Calculated properties

Compound; Symmetry; Theory; Result
FeCoSi; P-62m; DFT-r2SCAN; "mean Bader charge (Fe) 0.39 e; mean Bader charge (Co) -0.51 e; mean Bader charge (Si) 0.12 e"
Ti3PdC; Imma; DFT-r2SCAN; "mean Bader charge (Ti) 1.47 e; mean Bader charge (Pd) -2.17 e; mean Bader charge (C) -2.24 e"
silver indium molybdate; P-3m1; DFT-r2SCAN; "mean Bader charge (Ag) 0.76 e; mean Bader charge (In) 2.13 e; mean Bader charge (Mo) 2.75 e; mean Bader charge (O) -1.05 e"
Ti2Cu3; I4/mmm; DFT-r2SCAN; "mean Bader charge (Ti) 1.28 e; mean Bader charge (Cu) -0.85 e"
Y2Ti2Ge2N; I4/mmm; DFT-r2SCAN; "mean Bader charge (Y) 1.61 e; mean Bader charge (Ti) 1.39 e; mean Bader charge (Ge) -2.06 e; mean Bader charge (N) -1.88 e"
Na2ZrSe3; C2/m; DFT-r2SCAN; "mean Bader charge (Na) 0.86 e; mean Bader charge (Zr) 2.10 e; mean Bader charge (Se) -1.27 e"
HoCo3Ga2; P6/mmm; DFT-r2SCAN; "mean Bader charge (Ho) 1.56 e; mean Bader charge (Co) -0.43 e; mean Bader charge (Ga) -0.14 e"
Ca3SbP; R3c; r2SCAN+rVV10; "mean Bader charge (Ca) 1.42 e; mean Bader charge (Sb) -2.10 e; mean Bader charge (P) -2.16 e"